Within LDA on rescaled PBEsol geometries, the [1-210] step (for a miscut toward (10-10)) on the (10-11) surface of Co [P63/mmc, hexagonal] (monolayer-high step on the unreconstructed (20-21) vicinal surface, 8.0 Å wide terraces with closely spaced top two planes, PBEsol minimum-energy edge termination with 8-fold coordinated Co as its least coordinated atom) (remark: such dipoles came out smaller than the few measured ones) is found to have a step dipole moment per period (positive if it lowers the work function) of 0.037 D.